Computed values

a Sc5AuAl4(110) slab (P4/mmm) (t_film = 9.5 Å) was studied in BEEF-vdW, where its WF equals 3.8 eV. Within HSE06, a (001) thin film of Ti4Nb2Mo (~12 Å slab cut parallel to {11-20} of the hexagonal parent structure, with Ta occupying the outermost Nb sites) is found to have a WF of 4.0 eV. Within r2SCAN, a TiTa2NbC4(100) slab (I-4m2) (t_film = 6.6 Å) is found to have a WF of 3.4 eV. The (10-11) surface of ScCo6Ge6 (P6/mmm) (11.3 Å film) was studied in PBEsol, where its WF equals 4.9 eV. a Ta2RuPt(100) slab (I4/mmm) (t_film = 4.0 Å) was studied in PBEsol, where its WF equals 4.4 eV. A (100) thin film of Ti2Pt (thickness ~8 Å, Ag replacing the outermost Pt atoms) was studied in HISS, where its WF equals 3.6 eV. a LiRaAgAs2(100) slab (I-4m2) (t_film = 6.9 Å) was studied in HISS, where its WF equals 2.9 eV. Within r2SCAN, a SrZn2Al5(010) slab (Immm) (t_film = 11.0 Å) is found to have a WF of 4.1 eV.